Simulation summary

crystal; symmetry; theory; result
CaYAu2; Fm-3m; DFT (r2SCAN); "total solar absorptance of a smooth, flat surface 33 %; Q_LSP (−ε′/ε″) at 633 nm 1.08; reflectance (633 nm) 60 %; visible light transmission (VLT) at 10 nm film thickness 60 %; difference in reflectivity between polarization directions at a wavelength of 633 nm 0 points; median-to-maximum ratio of the plasma frequencies along the three principal axes 1"
K2BeO2; P2_1/c; r2SCAN+rVV10; "density 2.55 g/cm³; formation energy with respect to competing phases 1 meV/atom; energy of cohesion 4.33 eV atom⁻¹"
Pt2InSb; P-6m2; phonons alone in PBEsol, at 300 K; electron mean free path λ (300 K) 11.5 nm
CsNb2HO5; I4_1md; PBE0; "calculated E_g (direct) 4.90 eV; density 4.65 g/cm³"